{"formula": "cubic boron monoarsenide", "case": "Co at an interstitial site", "xc": "HSE06", "dNN(Co–B) at q = +1 [Å]": 2.12, "dNN(Co–B) at q = 0 [Å]": 2.09}